Computed values

Calculations on HI adsorbed on an Ir(111) slab already carrying 2.5 Me-amd per nm² (1.61 nm² cell, Me-amd: N,N'-dimethylacetamidinate) with rev-vdW-DF2 (remark: this method missed its lab check on clean surfaces; an adsorbed state may be short-lived; the clean surface's cell may differ in width; it binds differently on the clean surface) yield a ΔΔE_ads vs. clean surface (positive = weaker binding) of 0.08 eV.
With RPBE//rev-vdW-DF2, we obtain for CHOH on EtCp-precovered Rh(111) (1.9 EtCp/nm²) (1.57 nm² of surface per periodic cell) (remark: the same calculation in rev-vdW-DF2 missed its lab check on clean surfaces; the clean surface's cell may differ in width) a ΔΔE_ads vs. clean surface (positive = weaker binding) of -0.12 eV.
Calculations on Mo(C6H6)2 on CO-precovered Mo(321) (6.6 CO/nm²) (1.67 nm² of surface per periodic cell) with optB88-vdW//rev-vdW-DF2 (remark: the same calculation in rev-vdW-DF2 missed its lab check on clean surfaces; a bond is so stretched that an adsorbate may be little more than its pieces; an adsorbate's ring lies on the surface, and has nearly left its metal) yield a ΔΔE_ads vs. clean surface (positive = weaker binding) of 1.67 eV.
With r2SCAN+rVV10//rev-vdW-DF2, we obtain for RuH2(PF3)4 adsorbed on H-precovered Ru(0001) with 10.1 H atoms per nm² (1.59 nm² of surface per periodic cell) (remark: the same calculation in rev-vdW-DF2 missed its lab check on clean surfaces; an adsorbed state may be short-lived; it may split as it lands; the search may have missed a lower arrangement of the layer; it binds differently on the clean surface) a ΔΔE_ads vs. clean surface (positive = weaker binding) of 0.33 eV.